At the r2SCAN on r2SCAN+rVV10 geometries level, a surface Ga atom (bonded to 3 N, and to C of the adsorbate; 0.1 Å above the adsorbate-free surface's top heavy atom) beside reacted AlMe2(OiPr) (split into C4H10AlO (on Ga and N) and CH3 (on Ga)) on bare GaN (10-10) substrate (surface coverage 1.01 nm⁻²) (remark: other products may be lower) shows a Ga Bader charge (ground state) of 1.50 e and a Bader charge on core-ionised Ga, counting the hole's positive charge of 1.80 e.
At the DFT-r2SCAN level, the C<sub>O</sub>-Li<sub>i</sub> associate in β-Ga<sub>2</sub>O<sub>3</sub> (#12) (O site (4 × Ga, 1.87–2.07 Å), q = -1) shows a Ga QTAIM charge (single atom, 1.8 Å from the defect centre, lower-valued of 2 site types there) of 1.62 e, a net Bader charge of one gallium atom located 1.8 Å from the center of the defect, for the higher-valued of 2 kinds of site there of 1.77 e, an average net Bader charge of 2 oxygen atoms at a distance of 2.2 Å from the defect centre of -1.34 e, a Bader effective charge of an individual O atom at a distance of 2.3 Å from the defect center of -1.35 e, an average net Bader charge of 2 gallium atoms at a distance of 2.8 Å from the defect centre of 1.79 e and an average net Bader charge of 2 oxygen atoms at a distance of 3.1 Å from the defect centre of -1.32 e.